{"formula": "AlFe3Y2", "sg": "R-3m", "case": "neutral iron on the aluminum site (Fe_{Al}), 24-atom supercell", "xc": "DFT-LDA", "remark": "doubtful", "total spin magnetic moment of the cell [μB]": 20.45}
{"formula": "SrB2PtO6", "sg": "#148", "case": "substitutional Zn impurity at the B site, 1 of 8 replaced", "xc": "AM05+U", "total spin magnetic moment of the cell [μB]": 1, "max. atomic spin moment ms [μB]": 0.132}
{"formula": "ordered AlP0.25As0.75", "sg": "Pm", "case": "neutral arsenic monovacancy (V_{As}) (site 3 of 3), 32-atom supercell", "xc": "DFT (PBEsol)", "total spin magnetic moment of the cell [μB]": 0.999, "max. atomic spin moment ms [μB]": 0.060}
{"formula": "AuLaS2", "sg": "R-3m", "case": "cadmium incorporated on the gold sublattice (Cd_{Au}), substituted fraction x = 1/7", "xc": "mTASK", "total spin magnetic moment of the cell [μB]": 0.997, "max. atomic spin moment ms [μB]": 0.284}
{"formula": "Zr2HfS4Se2", "sg": "P-3m1", "case": "bromine incorporated on the selenium sublattice (Br_{Se}), substituted fraction x = 1/8", "xc": "r²SCAN+rVV10", "remark": "doubtful", "total spin magnetic moment of the cell [μB]": 0.162, "max. atomic spin moment ms [μB]": 0.024}
{"formula": "Pb2Bi2S3Po2", "sg": "P-3m1", "case": "neutral Po interstitial, 36-atom cell", "xc": "HSE06 hybrid DFT", "remark": "doubtful", "total spin magnetic moment of the cell [μB]": 0.500, "max. atomic spin moment ms [μB]": 0.112}
{"formula": "CsHPtF6", "sg": "C2", "case": "gallium incorporated on the platinum sublattice (Ga_{Pt}), substituted fraction x = 1/4", "xc": "BLYP", "total spin magnetic moment of the cell [μB]": 1, "max. atomic spin moment ms [μB]": 0.198}
{"formula": "Li2VGeO5", "sg": "P4/nmm", "case": "Pb substituting for Ge, 1 in 4", "xc": "BEEF-vdW", "total spin magnetic moment of the cell [μB]": 1.999, "max. atomic spin moment ms [μB]": 0.499}
{"formula": "SnTeS4", "sg": "Pmn21", "case": "Bi substituting for Te, 1 in 4", "xc": "DFT-LDA", "remark": "doubtful: the moment doesn't fit the electron count, so bands are partly filled on this k-mesh", "total spin magnetic moment of the cell [μB]": 0.547, "max. atomic spin moment ms [μB]": 0.093}
{"formula": "Y2La4O9", "sg": "Cm", "case": "neutral lanthanum monovacancy (V_{La}) (site 1 of 4), 30-atom supercell", "xc": "vdW-DF-cx", "total spin magnetic moment of the cell [μB]": 2.997, "max. atomic spin moment ms [μB]": 0.602}
{"formula": "Pd14FeNb", "sg": "P4/mmm", "case": "neutral palladium monovacancy (V_{Pd}) (site 3 of 5), 32-atom supercell", "xc": "DFT (PBEsol)", "remark": "doubtful", "total spin magnetic moment of the cell [μB]": 8.588}
{"formula": "ST12 Ge", "case": "rhenium on a lattice site (Re_{Ge}) (site 1 of 2), substituted fraction x = 1/48", "xc": "HSE06 hybrid DFT", "total spin magnetic moment of the cell [μB]": 1, "max. atomic spin moment ms [μB]": 0.817}